DFT results

With r2SCAN, we obtain for a vanadium dopant on a Nb site in orthorhombic NbMoB2 in Amm2 (site fraction 1/7) a density of states within about 0.4 eV of the Fermi level of 0.374 states/eV per atom.
With PBEsol, we obtain for a neutral Y vacancy in MgY3Sc3Se8 in R-3m (30-atom cell) a density of states within about 0.4 eV of the Fermi level of 0.272 states/eV per atom.
With HSE12, we obtain for triclinic Ga6N2PAs3 in P1 a density of states within about 0.4 eV of the Fermi level of 0.024 states/eV per atom.
Calculations on orthorhombic Ba4Au3Al in Pmm2 with HSE06 yield a density of states within about 0.4 eV of the Fermi level of 0.636 states/eV per atom.